DFT results

GeSi₅C₆ in P3m1, trigonal, uniaxial ε_[112̄0] = +3%, ε_⊥ = 0 by GFN1-xTB (tight binding) → orientationally averaged effective hole mass (harmonic average) 0.917 m0, strain-induced change in total energy 11.91 meV per atom, uniaxial stress (tension positive) 10.86 GPa
klockmannite copper monoselenide, under biaxial strain of +2.4% in the (0001) plane by DFT-r2SCAN → DOS within ~0.4 eV of E_F 0.353 states/eV per atom
Ag₃Ni in Pm3̄m, cubic by DFT-PBE → volume 16.1 Å³ per atom
NbSiC2 in P3m1 by DFT-PBE → DOS within ~0.2 eV of E_F 0.387 states/eV per atom
CsCl-type lithium auride in Pm3̄m, cubic by DFT-PBEsol (remark: doubtful) → average Fermi velocity 11.06 10⁵ m/s
magnesium sulphide in F4̄3m, cubic, under uniaxial strain of +1.5% in the [111] direction by GW (G₀W₀@LDA) → calculated min. direct gap 4.975 eV
Pb3HfNb2O9 in Cmmm by SevenNet-0 (machine-learned potential) (remark: without LO-TO splitting) → ω_max(Γ) 637 1/cm
Ruddlesden–Popper Ti₃La₂Li₂O₁₀ by DFT-r2SCAN → calculated bandgap 2.56 eV; vs experiment: band gap = 3.64 eV (powder)